Computed values

a-Al2O3 with a surface OH coverage of 7.2 per nm², MoF6 adsorbed on a full inhibitor layer of butylphosphonic acid (bound by BuPO3H2 + OH* → PC4H10O3* + H2O; 5.4 per nm²), less one molecule per cell,, supercell area of 1.11 nm² / transition-state theory on HSE06-D3(BJ)//r2SCAN+rVV10 (remark: not checked against measurements; one patch of a glass that a learned potential made; the reference layer relaxed to a lower form; the slab has a lower form; with estimated vibrations) / Arrhenius activation energy for molecular desorption (400 °C) 0.75 eV / log10 of the molecular desorption rate constant in s⁻¹ at 250 °C 8.0 / log10 of the molecular desorption rate constant in s⁻¹ at 400 °C 9.7 / log10 of the molecular desorption rate constant in s⁻¹ at 550 °C 10.7
bixbyite diindium trioxide, native oxygen interstitial, charge -1, spin 1/2, about C1 symmetry, nucleus: In with 6 O at 2.14 to 2.23 Å, 3.64 Å from the atom with the most spin / DD-PBE0 on HSE06 geometries (remark: this charge is never the stable one) / e²Qq/h of ¹¹⁵In 149 MHz / spin-up minus spin-down electron count in the atom's Voronoi cell -0.001 electrons
interstitial O near the interface of amorphous Al2O3 on amorphous InGaZnO4, 1.5 Å into the amorphous InGaZnO4 from interface 1, bonded to 1 O at charge +2, bonded to 1 Al + 1 Ga at charge -2, Fermi level at the VBM of amorphous InGaZnO4, against O2 molecules / HISS (remark: one site in one model; not checked against measurements) / E_form(q = +2) -2.02 eV / E_form(q = 0) 1.67 eV
gas-phase dissociative electron attachment e⁻ + SiMe2(SiMe3) → SiMe2⁻ + SiMe3 / CCSD(T)//ωB97X-D3(BJ) (remark: not checked against measurements) / 0 K thermochemical threshold energy 1.90 eV
shorted capacitor of wurtzite Al0.67Sc0.33N (0001) on Ti-ended TiN(111) and under Ru(0001), 8 cation planes thick, ordered alloy with zigzag chains of the rarer cation, rock-salt TiN and hcp Ru strained to fit the film, abrupt single-domain model, polarized away from the top interface / r2SCAN+rVV10 (remark: the same calculation in HSE06 missed its lab check; the bottom electrode is strained by up to 5.6%) / n-type Schottky barrier with polarisation pointing away from the interface 1.63 eV / electron Schottky barrier height with polarization pointing toward the interface 1.73 eV / Φp (P pointing away from the interface) 1.70 eV / hole barrier height for polarization directed toward the interface 1.60 eV
wurtzite Al0.75Sc0.25N co-doped with Zn (4.17% of cation sites) and Hf (4.17% of cation sites), zero external stress, random alloy modelled by one Al32Sc12Hf2Zn2N48 SQS, no domain walls / r2SCAN+rVV10 (remark: not checked against measurements) / elastic stiffness coefficient c11 (Voigt notation) 315 GPa / elastic stiffness coefficient c12 (Voigt notation) 148 GPa / elastic stiffness coefficient c13 (Voigt notation) 132 GPa / elastic stiffness coefficient c33 (Voigt notation) 232 GPa / elastic stiffness coefficient c44 (Voigt notation) 99 GPa
Cu (copper) (#225), Ru impurity on the (111) surface, Ru adatom at an fcc hollow site on the terrace, unreconstructed vicinal (557) surface, A-type steps, terrace width 12.4 Å, one Ru per 7.6 Å of step length / r2SCAN+rVV10 on rescaled PBEsol geometries / local magnetic moment on Ru 2.4 Bohr magnetons
gas-phase dissociative ionization e⁻ + Hf(MeCp)(NMe2)3 → Hf(NMe2)3 + MeCp⁺ + 2 e⁻ / ωB97M-V//ωB97X-D3(BJ) (remark: not checked against measurements; a ground state's spin is unsure) / 0 K thermochemical threshold energy 12.42 eV
(0001) face of beta-Si3N4 carrying 6.0 NH2 and 6.0 NH groups per square nanometer, etch step (*N)2GeF2 + HF(g) + H2O(g) → (*N)GeF3···*NH + H2O(g) (HF adding across the Ge-N back bond, with H2O as the proton's relay; once the site has reacted with 1 HF; Ge in place of the reacting Si atom; the site also has a dative bond to *NH2), in-plane cell area of 1.50 nm² / transition-state theory on RPBE//r2SCAN+rVV10 (remark: r2SCAN+rVV10 missed its lab check on barriers; a lower adsorbed state, with the proton already passed, may exist) / log10 of the elementary-step rate constant in s⁻¹ from the adsorbed state at T = 25 °C -6.1 / log10 of the elementary-step rate constant in s⁻¹ from the adsorbed state at T = 250 °C 1.2 / log10 of the elementary-step rate constant in s⁻¹ from the adsorbed state at T = 600 °C 5.1
rutile germanium(IV) oxide (#136), vacant germanium site, charge -2, spin 1, about Ci symmetry, nucleus: O with 3 Ge at 1.86 to 1.93 Å, 2.55 Å from the atom with the most spin, mean of 2 alike / r2SCAN on HSE06 geometries / ¹⁷O quadrupole coupling constant 7.27 MHz / spin-up minus spin-down electron count in the atom's Voronoi cell 0.030 electrons
CCC(CH2)CO* dissociation into CH2CCC* and CO* on Ru(10-15) / optB88-vdW//rev-vdW-DF2 (remark: the same calculation in rev-vdW-DF2 missed its lab check) / activation barrier relative to the adsorbed reactant 0.86 eV
near-interface O vacancy in SiO2/4H-SiC(11-20), 0.6 Å from interface 2 in a-SiO2, coordinated by 1 C and 1 Si / DFT-HSE06 (remark: one site in one model; one charge is only metastable; this method missed its lab check) / defect level (+2/+1) above EV of 4H-SiC -0.31 eV / energy of the 4H-SiC CBM above the +2/+1 transition level 3.45 eV / ε(+2/+1) − E_VBM, a-SiO2 1.81 eV / EC − Et (+2/+1, a-SiO2) 5.66 eV
the reaction Mo(NH)Br3* → MoBr3* + NH* on Mo/N-terminated β-Mo2N(001) / harmonic transition-state theory on RPBE//rev-vdW-DF2 (remark: the program warned about an electronic state; a reactant or product has no intact minimum) / log10 of the rate constant of the forward reaction in s⁻¹ at 200 °C -0.8 / log10 of the rate constant of the forward reaction in s⁻¹ at 300 °C 1.7 / log10 of the rate constant of the forward reaction in s⁻¹ at 400 °C 3.4
amorphous InGaZnO4 of low density (5.53 g/cm³), O atom (bonded to 1 In, 2 Ga and 1 Zn; 2.29 Å from the defect) at interstitial H (charge -1; as a hydroxyl; nearest metals Zn at 2.5 Å, Ga at 2.6 Å, In at 2.7 Å, Zn at 2.8 Å and Ga at 3.0 Å) / HSE06 on r2SCAN geometries (remark: such values missed their lab check; a learned potential made the glass; the structure isn't a minimum in HSE06; metals trap two of the electrons, and in HSE06 such forms are almost never as stable as charge +1; includes a lasting rearrangement of the glass) / oxygen-17 quadrupolar coupling C_Q -2.21 MHz
amorphous SiO2 surface at a coverage of 4.1 OH per nm², intact adsorbed RuCpEt(CO)2, surface concentration Γ = 0.69 nm⁻² / r2SCAN on r2SCAN+rVV10 geometries (remark: one small patch, and a learned potential made the glass; the surface is metastable, as it has a lower form) / ΔE_vac (adsorbate-covered minus adsorbate-free surface) -0.36 eV
gaseous 2,4-dimethyl-1,3-pentadiene (Hdmpd), C atom (bonded to 2 H and C), free molecule / r2SCAN ΔSCF on r2SCAN+rVV10 geometries / C 1s ionization potential (IP, relative to vacuum, aligned to one experimental line) 289.38 eV / XPS chemical shift of C 1s vs. C bonded to 4 H in CH4(g) -1.46 eV / initial-state contribution to the C 1s core-level shift relative to C bonded to 4 H in gas-phase CH4 0.09 eV / core-hole screening part of the C 1s CLS relative to C coordinated to 4 H in an isolated CH4 molecule -1.55 eV